First-principles data

Ni5Ti3 in P4/mmm by PBEsol → mean atomic volume 12.3 Å³ per atom
Ta3Ni2 in I4/mmm, (110) surface, 8.9 Å film by OFR2 → average DOS within approximately ±0.2 eV of the Fermi level 1.108 states/eV per atom
MgBrAt in C2/m by LDA → electron effective mass 0.19 mₑ
LiSeAsS in Cm, (010) surface, 7.9 Å film by HSEsol → calculated band gap E_g 1.18 eV